tetragonal ordered BeSe0.5S0.5 (space group I-42d, No. 122) | r²SCAN (remark: signs depend on the cell's orientation) | lattice-mediated part of the Pockels coefficient r63: -0.75 pm/V | lattice-mediated part of the Pockels coefficient r41: -0.74 pm/V
Al8SiO14 (space group Pmc21) | r²SCAN (remark: signs depend on the cell's orientation) | lattice-mediated part of the Pockels coefficient r33: 0.13 pm/V
tetragonal lutetium disilicate (space group P43212, No. 96) | r²SCAN (remark: signs depend on the cell's orientation) | lattice-mediated part of the Pockels coefficient r41: 0.02 pm/V
rhombohedral BiAuSeS (space group R3m, No. 160) | r2SCAN and r2SCAN+rVV10 (remark: signs depend on the cell's orientation) | lattice-mediated part of the Pockels coefficient r51: 0.05 pm/V